As-terminated In0.5Ga0.5As(001) capped with Al2O3, As atom (bonded to 3 As at 2.47 to 2.49 Å; 0.1 Å from the defect's centre; 8.4 Å into the In0.5Ga0.5As from the interface) at a Ga vacancy (charge +1; 8.4 Å into the In0.5Ga0.5As from the interface) in a stack by PBEsol ΔSCF on HSE06 geometries (remark: atoms' shifts narrowly missed their lab check; one small model of the interface; the alloy is an ordered stand-in; atoms move off their sites) => core-level As 3d binding-energy shift (relative to the same atom without the defect) 1.17 eV, initial-state part of the As 3d shift (relative to the same atom without the defect) 1.21 eV, final-state (screening) part of the As 3d shift (relative to the same atom without the defect) -0.04 eV
rutile GeO2 (P42/mnm, No. 136), (As(Ge) + As(Ge)) complex, charge 0, atom: As with 6 O at 1.77 to 1.89 Å, part of the defect by HSE06 ΔSCF on r²SCAN geometries (remark: such values missed their lab check) => core-level As 3d binding-energy shift (relative to As on Ge's site at charge +1) -0.85 eV
CuAu-I ordered As2GaIn, (S(As) + V(Ga)) complex, In and Ga in alternate (001) planes (the real alloy is mostly random), charge -2, atom: As with 1 Ga at 2.43 Å and 2 In at 2.59 Å, 2.2 Å from the defect by r²SCAN ΔSCF (remark: such values missed their lab check; one k-point can split like atoms by about 0.3 eV) => core-level As 3d binding-energy shift (relative to the perfect crystal) -1.01 eV, initial-state part of the As 3d shift (relative to the perfect crystal) -0.96 eV, final-state (screening) part of the As 3d shift (relative to the perfect crystal) -0.05 eV